Simulation summary

Formula; Space group; Method; Volume per atom [Å^3/atom]
In₂AlAs₃; P3m1, trigonal; RPBE; 28.7